Computed values

- monoclinic SiGe5Sb8 in Pm: PET-MAD-S 1.6 (machine-learned potential) atomic volume 31.6 Å³/atom
- CsCuVO4 in P31c: PBE+U enthalpy of formation -1.93 eV per atom
- tetragonal zirconium oxide sulfide in P4/nmm: WC calculated minimum vertical band gap 0.608 eV
- rhombohedral Li3ZnSn in R3m: PET-MAD-S 1.6 (machine-learned potential) atomic volume 16.7 Å³/atom
- GeSe, sheet, +6% uniaxial strain along a shortest lattice vector: LDA (remark: doubtful: the k-points may have missed a band edge, or a crossing of bands) ionization potential 4.47 eV
- Ti4VC5 in R-3m: PBE ρ 5.065 g/cm3, average distance from each atom to its closest neighbor 2.141 Å, lattice parameter a 3.038 Å, lattice constant c 37.23 Å, average of the 6 shortest interatomic distances from the V site 2.109 Å
- cubic MnPtAs in F-43m, spins antiparallel between neighbouring (001) planes: PBEsol magnetic moment per atom 0.00 μB per atom
- Na9Ga4 in Cmcm, at 2 GPa: PBEsol atomic volume 23.3 Å³/atom
- GaAl5P6 in Pmm2: PBE0 calculated minimum vertical band gap 2.957 eV
- orthorhombic FePtNi2 in Cmmm: PBEsol magnetic moment per atom 1.10 μB per atom
- monoclinic SbGaAl2N4 in Pm: MACE-MPA-0 (machine-learned potential) (remark: without LO-TO splitting) highest optical phonon frequency at Γ 643 cm⁻¹
- VOs2Al in Fm-3m: r²SCAN+rVV10 calculated band gap 0.00 eV